DFT results

We ran HSE06 on SrRhIrGe2 (I-4m2) (+1.5% biaxial strain in the (110) plane, other dimensions held) and found that its density of electronic states g(E) within roughly 0.2 eV on either side of the Fermi level is 0.191 states/eV per atom.

We ran rev-vdW-DF2 on the Au-Ga-Sn compound Au2GaSn2 (Cmc21, no. 36) and found that its density of electronic states g(E) within roughly 0.2 eV on either side of the Fermi level is 0.260 states/eV per atom.

We ran LDA on TaNbC2 (P-3m1) (at 4 GPa) (remark: doubtful) and found that its density of electronic states g(E) within roughly 0.2 eV on either side of the Fermi level is 0.481 states/eV per atom.

We ran WC on Y3TlC (Pm-3m) (on the lattice of Sc3TlC) and found that its density of electronic states g(E) within roughly 0.2 eV on either side of the Fermi level is 0.250 states/eV per atom.